{"formula": "BaSrTi2O6", "sg": "Fm-3m", "xc": "DFT-r2SCAN", "formation energy [eV per atom]": -3.45}
{"formula": "RbCd3HgAs3", "sg": "Pmm2", "xc": "PBEsol+D3(BJ)", "remark": "doubtful: it includes the strain energy of another functional's geometry", "formation energy [eV per atom]": -0.07}
{"formula": "W2MoGe2Si4", "sg": "Imm2", "xc": "PET-OMAD-S (machine-learned potential)", "formation energy [eV per atom]": -0.35}
{"formula": "PdNiGeSi", "sg": "P21/m", "xc": "PET-OMat-S (machine-learned potential)", "formation energy [eV per atom]": -0.42}
{"formula": "InGa5Se6", "sg": "Cm", "xc": "PET-OMat-S+D3(BJ) (machine-learned potential)", "formation energy [eV per atom]": -0.54}
{"formula": "LiCa4GaAs4", "sg": "Cm", "xc": "DFT-PBEsol", "remark": "doubtful: it includes the strain energy of another functional's geometry", "formation energy [eV per atom]": -1.00}
{"formula": "GaSc3O6", "sg": "R3", "xc": "SevenNet-l3i5 (machine-learned potential)", "formation energy [eV per atom]": -3.07}
{"formula": "Cd6TeSSe4", "sg": "Cm", "xc": "PW91", "remark": "doubtful: it includes the strain energy of another functional's geometry", "formation energy [eV per atom]": -0.59}
{"formula": "SnCSi4", "sg": "P1", "xc": "revPBE", "remark": "doubtful: it includes the strain energy of another functional's geometry", "formation energy [eV per atom]": 0.24}
{"formula": "W2GeSi3", "sg": "Amm2", "xc": "rev-vdW-DF2", "remark": "doubtful: it includes the strain energy of another functional's geometry", "formation energy [eV per atom]": -0.14}
{"formula": "Mg2Be4P3N", "sg": "Cm", "xc": "PET-OMAD-S (machine-learned potential)", "formation energy [eV per atom]": -0.51}
{"formula": "NbMoS4", "sg": "C2/m", "case": "atomically thin sheet, 1 layer", "xc": "PBE+D3(BJ)", "formation energy [eV per atom]": -0.98}